With HSE06 ΔSCF on r2SCAN+rVV10 geometries, we obtain for a C atom (bonded to 3 H and Al) of intact adsorbed AlMe on α-cristobalite SiO2(101) with 4.9 single silanols per nm² (coverage 0.61 per nm²) (remark: its lab check passed, but had no case like this) a C 1s BE (vs. E_vac of the adsorbate-free surface, one-point calibration to experiment) of 288.37 eV.

Calculations on Co at the (11-21)[1-100] symmetric tilt boundary in hexagonal close-packed Ru (substituting for Ru, 2.39 solute atoms per nm²) with LDA + Landauer transport (remark: the same calculation in r2SCAN missed its lab check on pure metals' clean boundaries; what a magnetic solute adds depends strongly on the functional; the functionals differ on the solute's moment; may not be converged; its magnetic state is unsure) yield an additional specific resistance due to the solute of 0.030 fΩ m², an areal resistance of 0.426 fΩ m², a mean probability of electron backscattering at the interface of 40.0 % and an areal Landauer conductance of 0.9406 ×10¹⁵ S/m².

Calculations on InMe3 adsorbed on Si(100)-(2×1), with one F on each dimer atom (coverage 0.85 per nm², intact) with r2SCAN+rVV10 (remark: at best metastable, as a reacted form is lower in r2SCAN+rVV10) yield a shortest interfacial In-F bond, adsorbate In to substrate F of 2.53 Å and a largest In-C bond length change upon adsorption of 0.029 Å.

Calculations on tetragonal (P42/nmc) ZrO2 with Cd on 6.25% of the cation sites and compensating vacancies on 3.12% of the O sites (stress-free, one quasi-random Zr30Cd2O62 cell) with r2SCAN (remark: not checked against measurements) yield a tr(ε_∞)/3 of 5.01.

With HSE06 on r2SCAN geometries, we obtain for an O atom (bonded to 1 In, 1 Ga and 2 Zn; 2.77 Å from the defect) at an O vacancy (charge +2; the missing O was bonded to 3 In and 1 Zn; nearest metals In at 2.2 Å, In at 2.3 Å, In at 2.6 Å, Zn at 2.7 Å and Ga at 3.1 Å) in a-InGaZnO4 (cooling rate 3 K/ps) (remark: such values missed their lab check; a learned potential made the glass) a C_Q (e²qQ/h) of ¹⁷O of 2.42 MHz.

With HSE06 ΔSCF on r2SCAN geometries, we obtain for a-InGaO (In:Ga = 1:5) (defect-free, quenched sample 2) (remark: such values missed their lab check; a learned potential made the glass) an avg. O 1s − In 3d BE separation shift (sample minus In2O3 crystal) of 0.26 eV and a Δ(ΔBE) vs. crystalline β-Ga2O3 (mean O 1s BE minus mean Ga 2p BE) of -0.15 eV.

With PBE0-D3(BJ)//ωB97X-D3(BJ), we obtain for the gas-phase dissociative electron attachment e⁻ + GaH3(PH3) → GaH3⁻ + PH3 (remark: not checked against measurements) a thermochemical threshold at 0 K of 0.19 eV.

Calculations on W(Al) in Al3Ti [I4/mmm] (the 4d Al site, D022 structure) with RPBE + defect scattering theory (remark: not checked against measurements) yield a Δρ_0,avg/c in the dilute limit of 45.4 μΩ cm per at.%.

With r2SCAN, we obtain for an O atom (bonded to 3 Ga; 2.76 Å from the defect) at interstitial H (charge -1; as H on metal; nearest metals In at 1.7 Å, Ga at 2.5 Å, Ga at 2.6 Å, Ga at 3.3 Å and Ga at 3.3 Å) in amorphous mixed oxide of indium, gallium and zinc in the atomic proportions 2:2:1 (remark: such values missed their lab check; a learned potential made the glass; the structure isn't a minimum in HSE06; usually not the lowest form at this charge) a C_Q (e²qQ/h) of ¹⁷O of 5.37 MHz and a quadrupolar asymmetry of 0.14.

Calculations on the gas-phase dissociative electron attachment e⁻ + WCpH → WH + Cp⁻ with B2GP-PLYP-D3(BJ)//ωB97X-D3(BJ) (remark: not checked against measurements) yield a thermochemical threshold at 0 K of 2.62 eV.

With transition-state theory on r2SCAN+rVV10, we obtain for the reaction [C2H5S2]* + MoO2Cl2 → Cl* + [C2H5S2]MoO2Cl at a full inhibitor layer of 1,2-ethanedithiol (bound by ethanedithiol + OH* → C2H5S2* + H2O; 2.7 per nm²) on amorphous Al2O3 with 7.2 OH/nm² (1.11 nm² cell, gas at 10 Pa) (remark: not checked against measurements; an unconfirmed saddle; one patch of a glass that a learned potential made; the slab has a lower form; with estimated vibrations) an Arrhenius activation energy E_a with the adsorbed state as initial state, T = 400 °C of 0.56 eV, a log10 of the first-order pre-exponential factor for reaction of the adsorbed species in s⁻¹ at 400 °C of 13.2, a log10 k_fwd (k_fwd in s⁻¹, adsorbed reactant) at 400 °C of 9.0 and a log10 of the fraction of impinging molecules that react at 400 °C of -2.1.

Calculations on the gas-phase dissociative ionization e⁻ + AlH(NEtMe) → Al(NEtMe) + H⁺ + 2 e⁻ with r2SCAN-D4//ωB97X-D3(BJ) (remark: not checked against measurements) yield a thermochemical threshold at 0 K of 15.60 eV.

With harmonic transition-state theory on r2SCAN+rVV10//rev-vdW-DF2, we obtain for the reaction CH2CC* + O* → CHCC* + OH* on W(110) (remark: the same calculation in rev-vdW-DF2 missed its lab check on barriers) a log10 of the forward rate constant in site⁻¹ s⁻¹ at 200 °C and unit coverages of -5.1, a log10 of the forward rate constant in site⁻¹ s⁻¹ at 300 °C and unit coverages of -2.0, a log10 of the forward rate constant in site⁻¹ s⁻¹ at 400 °C and unit coverages of 0.2 and a log10 of the reverse rate constant in s⁻¹ at 300 °C, per site at unit coverages of 6.0.

Calculations on V_O with added H near the a-HfO2/a-InGa3Zn2O8 interface (0.1 Å into the amorphous HfO2 from interface 2) with HISS (remark: one site in one model; the defect moves or rebonds away from this site; a lower structure may be missing; the passivant doesn't stay bonded at the defect; a nearby site is lower; a lower state of another sort isn't counted; not checked against measurements) yield a reaction energy of passivation with H2 as the atomic reservoir, E_F at midgap of amorphous InGa3Zn2O8 (negative if exothermic) of -1.18 eV.

With LAK on r2SCAN geometries, we obtain for a Zn atom (bonded to 5 O; to 4 O without the defect; 3.64 Å from the defect) at an O vacancy (charge +2; the missing O was bonded to 1 In and 3 Zn; nearest metals In at 1.6 Å, Zn at 2.5 Å, Zn at 2.5 Å, Zn at 2.7 Å and Ga at 3.0 Å) in amorphous In-Ga-Zn oxide (In:Ga:Zn = 1:1:4) (remark: such values missed their lab check; a learned potential made the glass; the sign means little, as η is near 1) a ⁶⁷Zn C_Q of 18.9 MHz.

Calculations on outward diffusive transport of C at the mixed Al–Sc termination of Al3Sc(111) (1.1 C atoms/nm², from its most stable site up to 2.15 Å deep to that on the surface) with r2SCAN+rVV10 + harmonic transition-state theory on rescaled rev-vdW-DF2 geometries and vibrations (remark: not checked against measurements) yield a decimal logarithm of the rate constant k in reciprocal seconds at 200 °C of -0.5, a decimal logarithm of the rate constant k in reciprocal seconds at 300 °C of 1.9 and a decimal logarithm of the rate constant k in reciprocal seconds at 400 °C of 3.6.

Calculations on Ca on Ge's site in zinc-blende GeSi [F-43m] (ordered model, charge -2, Ca relaxed off the site, no free-carrier scattering) with r2SCAN + T-matrix and Boltzmann transport (remark: this method missed its lab check on dopants that give free carriers; rough, as it's largely extrapolated to long waves; the real, disordered material conducts heat much less well; rough, as an atom is too loosely held to be harmonic) yield a phonon heat conductivity for 1 × 10²¹ defects per cubic centimeter at 300 K of 9.38 W/(m K).

With r2SCAN, we obtain for Cr(i) in FeSi-type RuSi a net atomic charge of Cr from Bader analysis, defect charge state +4 of 0.18 e and a net atomic charge of Cr from Bader analysis, defect charge state +3 of 0.31 e.

With PBE0-D3(BJ)/SMD//B3LYP-D4 with no outer waters and a literature proton hydration energy, we obtain for the aqueous half-reaction [Co(C2H3N3)(H2O)5]³⁺ + e⁻ ⇌ [Co(C2H3N3)(H2O)5]²⁺ (ligand, in any protonation state: 1,2,4-triazole) (remark: the same calculation in ωB97M-V/SMD missed its lab check; the method's mean absolute error on like measurements is 0.38 V) a standard potential E° vs. SHE of 2.58 V.

Calculations on dissociation of adsorbed SiH3Br into SiH3* and Br* on Si-terminated t-MoSi2(112) (tetragonal) with harmonic transition-state theory on rev-vdW-DF2 (remark: this method missed its lab check on barriers) yield a log₁₀ of the forward rate constant k_f (s⁻¹) at 200 °C of 9.3, a log₁₀ of the forward rate constant k_f (s⁻¹) at 300 °C of 9.7, a log₁₀ of the forward rate constant k_f (s⁻¹) at 400 °C of 10.0, a log10 of the reverse rate constant in s⁻¹ at 300 °C, per site at unit coverages of -1.1 and a log10 of the reactive sticking probability at 300 °C of -2.4.

Calculations on the reaction O-H* + Ru(EtCp)2 → O-Ru(EtCp)* + EtCpH (Ru(EtCp)2 = bis(ethylcyclopentadienyl)ruthenium) at a full inhibitor layer of bis(dimethylamino)dimethylsilane (bound by SiMe2(NMe2)2 + H* → SiC4H12N* + C2H7N; 2.3 per nm²), less one molecule per cell, on hydroxylated (-111) surface of monoclinic ZrO2, with 4.5 bridging OH groups per nm² (1.33 nm² cell, gas at 10 Pa) with transition-state theory on rev-vdW-DF2//r2SCAN+rVV10 (remark: not checked against measurements; with estimated vibrations) yield an Arrhenius activation energy E_a with the adsorbed state as initial state, T = 250 °C of 2.59 eV, a log10 k_fwd (k_fwd in s⁻¹, adsorbed reactant) at 250 °C of -12.4, a log k_b (base 10, backward reaction, s⁻¹) at 250 °C of 5.3 and a log10 of the fraction of impinging molecules that react at 250 °C of -22.1.

Calculations on the aqueous cleavage of the Si-O bond of Si(OH)2F-OSi(OH)3 (a cluster model of SiO2) by water (helped by H3PO4) (3 further explicit waters, etchant at 1 mol/L, associative path) with LC-ωPBE-D3(BJ)/SMD//B3LYP-D4 (remark: this method missed its lab check) yield a Gibbs free energy of the reactant complex relative to the separated reactants at 25 °C of 18.9 kJ mol⁻¹, a Gibbs free energy of the first transition state (Si-O bond formation) relative to the separated reactants at 25 °C of 47.5 kJ mol⁻¹, a free energy of intermediate 1 (adduct) at 25 °C with respect to the separated reactants of 36.6 kJ mol⁻¹, a ΔG of the second intermediate vs. separated reactants (adduct, 25 °C) of 48.0 kJ mol⁻¹ and a ΔG_PC relative to isolated reactants (T = 25 °C) of 21.9 kJ mol⁻¹.

Calculations on cleavage on the (110) plane of ZnSe [F-43m] (cut between atomic planes 2.00 Å apart, with Zn and Se outermost on both sides) with r2SCAN yield a rigid-body separation energy E_sep at a crack opening of 0.15 Å of 0.052 J m⁻², a rigid-body separation energy E_sep at a crack opening of 0.3 Å of 0.175 J m⁻², a rigid-body separation energy E_sep at a crack opening of 0.45 Å of 0.333 J m⁻², a rigid-body separation energy E_sep at a crack opening of 0.6 Å of 0.501 J m⁻², a rigid-body separation energy E_sep at a crack opening of 0.8 Å of 0.718 J m⁻² and a rigid-body separation energy E_sep at a crack opening of 1.05 Å of 0.950 J m⁻².

With r2SCAN+rVV10, we obtain for Lu-doped zinc-blende GaN (8.33% of cations replaced) (stress-free, one quasi-random Ga44Lu4N48 cell) (remark: not checked against measurements) a relative energy (wurtzite phase = 0) of 23.4 meV per formula unit.

Calculations on Mg on Si's site in β-Si3N4 [P63/m] (charge -2, no free-carrier scattering, 1e20 defects/cm³) with r2SCAN + T-matrix and Boltzmann transport (remark: this method missed its lab check on dopants that give free carriers; the defect's scattering is probably a little low; this method makes the pure crystal's conductivity far too high) yield an average phonon-defect scattering rate at 2 THz of 0.66 ns⁻¹, an average phonon-defect scattering rate at 3 THz of 8.8 ns⁻¹, an average phonon-defect scattering rate at 4 THz of 14 ns⁻¹, an average phonon-defect scattering rate at 6 THz of 140 ns⁻¹, an average phonon-defect scattering rate at 8 THz of 170 ns⁻¹ and an average phonon-defect scattering rate at 12 THz of 120 ns⁻¹.

Calculations on the band of the antisymmetric C-H stretch of CH3 bonded to N (the higher in wavenumber of 2 such; 3 modes per cell) at the reacting site after the step O-H* + Hf(NMe2)4 → O-Hf(NMe2)3* + HNMe2 on Ge(100)-(2×1) surface made up of H–Ge–Ge–OH dimers with all OH groups on one side of the row (1.3 nm² cell) with rev-vdW-DF2 (remark: the product may have lower forms) yield a harmonic vibrational frequency (intensity-weighted average) of 2997 cm⁻¹.

Calculations on the gas-phase dissociative ionization e⁻ + Sn(tBu)(NMe2) → Sn(NMe2) + tBu⁺ + 2 e⁻ with ωB97M-V//ωB97X-D3(BJ) (remark: not checked against measurements) yield a thermochemical threshold at 0 K of 8.52 eV.

Calculations on the gas-phase DEA reaction e⁻ + FeBr → Fe⁻ + Br with PBE0-D3(BJ)//ωB97X-D3(BJ) (remark: not checked against measurements; includes a large, rough spin-orbit shift; a ground state's spin is unsure) yield a thermochemical threshold at 0 K of 2.87 eV.

Calculations on the gas-phase reaction WCp(CO)2(NO) → WCp(CO)(NO) + CO with ωB97M(2)//PBE0-D3(BJ) (remark: this method missed its lab check; a ground state's spin is unsure) yield a BDE at 298 K of 254.0 kJ mol⁻¹.

Calculations on the reactant complex of the gas-phase ligand exchange Rh(CH2CHCH2)(CO)2 + Zn(C2H5)2 → Rh(C2H5)(CO)2 + Zn(CH2CHCH2)(C2H5) (singlet) with PW6B95-D3(BJ)//ωB97X-D3(BJ) (remark: not checked against measurements) yield an enthalpy relative to the separated reactants at 298 K of -32.5 kJ mol⁻¹.

With rev-vdW-DF2 on r2SCAN+rVV10 geometries, we obtain for the reaction Si-N + NH3 → Si-NH2 + H-N of one molecule with one Si-N bond in Si46N32C26H28 model of a-SiCN:H at 21 at% H (at one 1.73 Å bond picked as typical, with the attacked Si bonded to 1 H, 2 N and 1 C, and the leaving N to 3 Si at angles of 123° and 126° to the bond) (remark: barely checked against measurements; the glass is a bond-switching model; other bonds change too; this glass's gap and easiest reactions may be those of defects; probably about 0.2 eV too low, to judge by coupled cluster on molecules; includes the molecule's move from another atom, where it may react more easily; the attacked bond doesn't fully break) a barrier height from the molecule's lowest-energy configuration adjacent to the bond of 1.08 eV.

Calculations on NiAl [Pm-3m] (under a constant hydrostatic pressure of 8 GPa, in tension along [111], other stresses relaxed, stress and strain counted from the hydrostatic state) with r2SCAN (remark: past the first instability in r2SCAN) yield a volume strain ε_V in tension at ε = 30% of 14.6 % and a volume strain ε_V in tension at ε = 32.5% of 15.6 %.